HSE06 ΔSCF on r²SCAN geometries predicts that an In atom (neighbours O at 2.10, 2.11, 2.13, 2.15, 2.26 and 2.56 Å; nearest metal In at 3.08 Å) in melt-quenched amorphous InGaZnO<sub>4</sub> (quench rate 270 K/ps) (no defects, quench #1) (remark: not checked against measurements; a learned potential made the glass) has an In 3d core-level binding energy shift relative to the In average in the defect-free film of -0.26 eV.
PBEsol ΔSCF on r²SCAN geometries gives indium-site zinc (Zn<sub>In</sub>) in bixbyite indium oxide (charge -1, on the In site with 6 O at 2.18 Å, atom: In with 6 O at 2.14 to 2.24 Å, 3.3 Å from the defect) (remark: such values missed their lab check, which had only other elements) an indium 3d core-electron binding energy minus its value at the same site in the defect-free lattice of -0.42 eV and an In 3d binding energy minus its site-averaged value in the defect-free lattice of -0.40 eV.
r²SCAN ΔSCF predicts that an In atom (neighbours O at 2.03, 2.14, 2.15, 2.15 and 2.35 Å; nearest metal Zn at 3.01 Å; 2.36 Å from the defect) at an O vacancy (charge +2; the missing O was bonded to 3 In and 1 Zn; nearest metals In at 2.4 Å, In at 2.4 Å, In at 2.4 Å, Zn at 2.9 Å and In at 3.2 Å) in amorphous 3:1:2 indium-gallium-zinc oxide (remark: not checked against measurements; a learned potential made the glass; without the cell's charged background, about 0.2 eV higher per unit of positive charge) has an In 3d core-level binding energy shift relative to the In average in the defect-free film of 0.44 eV.
r²SCAN ΔSCF gives an In atom (neighbours O at 2.02, 2.10, 2.12, 2.14 and 2.17 Å; nearest metal Ga at 3.11 Å) in amorphous In-Ga-Zn oxide (In:Ga:Zn = 2:1:1) (defect-free, quenched sample 2) (remark: not checked against measurements; a learned potential made the glass) an In 3d core-level binding energy shift relative to the In average in the defect-free film of -0.22 eV.